DFT results

RuTi [Pm-3m], on the lattice of RuAl
functional: rev-vdW-DF2
DOS near EF (about ±0.2 eV): 0.260 states/eV per atom
average Fermi velocity: 7.732 10⁵ m/s

LaI2, 2D slab, +0.8% biaxial strain in its plane
functional: r²SCAN
DOS near EF (about ±0.2 eV): 0.390 states/eV per atom
elastic strain energy: 1.550 meV/atom
mean normal membrane stress (tension positive): 0.522 N/m